HSE06 predicts that K2ThSb2 in P-3m1 (remark: without LO-TO splitting) has a maximum zone-center phonon frequency (no LO-TO splitting) of 145 1/cm.
r2SCAN gives SnGeSi in P3m1 (+1% biaxial strain in the (0001) plane) a length of lattice vector a of 4.215 Å, a unit cell dimension c of 10.19 Å, a theoretical density of 4.649 g/cm3, an average nearest-neighbor distance of 2.506 Å, a shortest Si–neighbor distance in the first coordination shell of 2.348 Å and a longest Si–X distance (X = first-shell neighbor) of 2.590 Å.
r2SCAN gives Li2AgAuHfS4 in I222 an enthalpy of formation of -1.1 eV per atom.
PBEsol predicts that In2Ga4N3Sb3 in P3m1 has a lowest zone-center optical phonon frequency (negative if imaginary) of 24.22 1/cm.
r2SCAN predicts that VWRhPd in Pmmm has a lowest zone-center optical phonon frequency (negative if imaginary) of 119.8 1/cm.
MS0 gives scandium orthovanadate (ScVO4) in Cmcm (remark: doubtful) an orientationally averaged effective hole mass (harmonic average) of 1.923 m_0.
PBEsol gives YAgTe2 in P2/m a bulk modulus K of 40 GPa.
LDA predicts that AgICl6 in Fm-3m has a longitudinal acoustic velocity (polycrystalline average) of 4.416 km/s, a S-wave velocity of the polycrystalline material of 2.115 km/s and a θD from elastic constants of 222.8 K.
LDA predicts that In4GaAl3As8 in P-4m2 has a calculated E_gap of 0.3 eV.
PBEsol predicts that Cs3La2ScS6 in Cm (remark: doubtful) has an orientationally averaged effective hole mass (harmonic average) of 0.881 m_0.
MACE-MPA-0 (machine-learned potential) predicts that Hf2NbV5S12 in P1 has an enthalpy of formation of -0.9 eV per atom.
r2SCAN gives MgZn4S5 in R3m (with the lattice vectors of MgCd4S5) (remark: without LO-TO splitting) a maximum zone-center phonon frequency (no LO-TO splitting) of 312 1/cm.
r2SCAN predicts that HfLiNi in I4mm has an average volume per atom of 15 A^3/atom.
HSE06 predicts that Hf2CN in P63/mmc has a calculated E_gap of 0.0 eV.
HSE06 gives LiCuGa2Se4 in I-42m a calculated E_gap of 1.6 eV.
HSE12s+SOC predicts that TiAuIn2 in P4/mmm (-3.6% [001] uniaxial strain, lateral dimensions fixed) has a calculated E_gap of 0.0 eV.
HSE06 gives Mg2Zn3S2Te3 in R3m a calculated smallest direct gap of 1.600 eV and an orientationally averaged effective hole mass (harmonic average) of 0.333 m_0.
r2SCAN gives Hf3Al2B4 in R32 (ε_[1-100] = -0.8%, uniaxial) a length of lattice vector a of 5.960 Å, a unit cell dimension c of 10.79 Å, a theoretical density of 9.449 g/cm3, an average nearest-neighbor distance of 2.100 Å, a shortest B–neighbor distance in the first coordination shell of 1.777 Å and a longest B–X distance (X = first-shell neighbor) of 1.783 Å.
SevenNet-l3i5 (machine-learned potential) gives GaInBi2 in R3m an enthalpy of formation of 0.0 eV per atom.
r2SCAN gives NbIrCu4 in F-43m an average volume per atom of 13 A^3/atom.
Experimentally, Mg0.5Zn0.5O (alloy) has a band gap of 4.5 eV (film, metastable solid solution). revTPSS gives MgZnO2 in C2/m (at 5 GPa) a calculated E_gap of 2.4 eV.
AM05 predicts that ScZn2GaAl in Imm2 has a density of states within about 0.2 eV of the Fermi energy of 0.244 states/eV per atom.
MACE-MPA-0 (machine-learned potential) gives CsNa2Bi in Pmmn a G_VRH of 6.07 GPa, an E_VRH of 15.27 GPa, a Hill-averaged Poisson ratio of 0.259, a longitudinal acoustic velocity (polycrystalline average) of 2.191 km/s, a S-wave velocity of the polycrystalline material of 1.250 km/s and a θD from elastic constants of 119.5 K.
HSE06 gives InMnGaF6 in P312 (-3% (0001) biaxial strain) a maximum atom-resolved spin moment of 4.450 μ_B, a strain energy Es of 9.155 meV atom⁻¹ and an average in-plane stress (σxx + σyy)/2 (tensile > 0) of -2.855 GPa.